DFT results

La<sub>6</sub>In<sub>2</sub>Au<sub>10</sub>Ag<sub>3</sub>Ga<sub>9</sub> (No. 5), middle pair / HSE03 / density of states within about 0.4 eV of the Fermi level: 0.456 states/eV per atom
LaPdGaN (No. 129), neutral Ga<sub>Pd</sub>, 32-atom cell / TM / density of states within about 0.4 eV of the Fermi level: 0.342 states/eV per atom
Ta<sub>3</sub>Bi<sub>2</sub>S<sub>6</sub> (No. 193), neutral S<sub>Bi</sub>, 44-atom cell / DFT-PBEsol / density of states within about 0.4 eV of the Fermi level: 0.330 states/eV per atom
Hg<sub>4</sub>PoTe<sub>3</sub> (No. 221) / OFR2 / density of states within about 0.4 eV of the Fermi level: 0.528 states/eV per atom / energy of mixing from HgPo and HgTe in the Fm-3m structure: 4.208 meV/atom
L12 Ni3Ge (Pm-3m) / revTPSS / density of states within about 0.4 eV of the Fermi level: 0.667 states/eV per atom
Ca<sub>2</sub>Zn<sub>4</sub>Ga<sub>3</sub>Al (No. 21), In<sub>Ga</sub> (5-fold site), 1 in 9 / DFT-PBEsol / density of states within about 0.4 eV of the Fermi level: 0.332 states/eV per atom
MgSc<sub>3</sub>N (No. 1) / DFT (LDA) / density of states within about 0.4 eV of the Fermi level: 1.021 states/eV per atom
TaNi<sub>2</sub>S<sub>3</sub> (No. 11) / DFT (LDA) / density of states within about 0.4 eV of the Fermi level: 0.607 states/eV per atom
La<sub>2</sub>Zn<sub>2</sub>Al<sub>3</sub> (No. 11), neutral V<sub>Al</sub> (9-fold site), 28-atom cell / DFT-r2SCAN / density of states within about 0.4 eV of the Fermi level: 0.550 states/eV per atom
Hf<sub>2</sub>TiMoN<sub>2</sub> (No. 38), B<sub>N</sub> (next to 4 Hf, 1 Mo and 1 Ti), 1 in 8 / MS-PBEl / density of states within about 0.4 eV of the Fermi level: 0.512 states/eV per atom
Co<sub>4</sub>Ni<sub>3</sub>Cu<sub>3</sub> (No. 156), Pt<sub>Ni</sub> (site 1 of 3), 16.7% Pt / DFT-HSE06 (remark: doubtful: the run may have ended in a false, metastable or unconverged electronic or spin state) / density of states within about 0.4 eV of the Fermi level: 0.407 states/eV per atom / spin polarisation near the Fermi level: -44.87 % / net spin moment of the cell: 20 μB / largest spin moment on one atom: 2.162 μB
HfMoGe (No. 157) / DFT-PBEsol / density of states within about 0.4 eV of the Fermi level: 0.871 states/eV per atom
Ca<sub>3</sub>RhZn<sub>3</sub> (No. 2), La<sub>Ca</sub> (8-fold site), 1 in 12 / HISS / density of states within about 0.4 eV of the Fermi level: 0.471 states/eV per atom
Ca<sub>2</sub>Zn<sub>2</sub>CuAl (No. 63) / DFT-PBEsol / density of states within about 0.4 eV of the Fermi level: 0.470 states/eV per atom / shear modulus (Hill average): 36.86 GPa / Young's modulus (Hill average): 91.98 GPa / highest zone-centre vibration of the computed cell: 267.9 cm⁻¹ / Poisson's ratio (Hill average): 0.248 / longitudinal speed of sound in a polycrystal: 4.973 km/s
Cu<sub>2</sub>GeTe<sub>3</sub> (No. 8) / optB86b-vdW / density of states within about 0.4 eV of the Fermi level: 0.240 states/eV per atom
BaCa<sub>2</sub>Au<sub>2</sub> (No. 36) / DFT-HSE06 / density of states within about 0.4 eV of the Fermi level: 0.580 states/eV per atom
PtPdNi<sub>2</sub>Si<sub>2</sub> (No. 99), neutral Si<sub>Pt</sub>, 24-atom cell / HISS / density of states within about 0.4 eV of the Fermi level: 0.206 states/eV per atom
LaZn<sub>2</sub>GaGe (No. 129), neutral V<sub>Ga</sub>, 40-atom cell / r²SCAN+D3(BJ)-ATM+SOC / density of states within about 0.4 eV of the Fermi level: 0.242 states/eV per atom
RuRh<sub>5</sub>Pd<sub>2</sub> (No. 139) / DFT (LDA) / density of states within about 0.4 eV of the Fermi level: 1.306 states/eV per atom
TaMoS2Te2 (P3m1), Cl substituting for S (site 2 of 4), 1 in 12 / rVV10 / density of states within about 0.4 eV of the Fermi level: 0.643 states/eV per atom / spin polarisation near the Fermi level: 0.25 % / largest spin moment on one atom: 0.214 μB
Y3Ag3Ga8 (C2/m), Sc substituting for Y (17-fold site), 1 in 6 / DFT-PBEsol / density of states within about 0.4 eV of the Fermi level: 0.306 states/eV per atom
RuIr<sub>3</sub> (No. 221), Cu<sub>Ir</sub>, 1 in 24 / DFT-HSE06 / density of states within about 0.4 eV of the Fermi level: 0.639 states/eV per atom
CrSi4P4 (P1), Pb substituting for P (site 1 of 4), 1 in 16 / TASK / density of states within about 0.4 eV of the Fermi level: 0.159 states/eV per atom / net spin moment of the cell: 8.997 μB / largest spin moment on one atom: 2.825 μB
Ti<sub>2</sub>GaC MAX phase (No. 194), Si<sub>Ga</sub>, 1 in 8 / r²SCAN+D3(BJ) / density of states within about 0.4 eV of the Fermi level: 0.339 states/eV per atom